Formula, Space group, Functional, Remark, Result
PtW7F48, Pm, r2SCAN+rVV10, the magnetic order is undecided, highest magnetic moment on any atom 0.69 μB; μ_0M 0.03 T
Ba2Cu, P-3m1, r2SCAN+rVV10, -, highest magnetic moment on any atom 0.01 μB; μ_0M 0.01 T; absolute spin polarisation at the Fermi level 15 %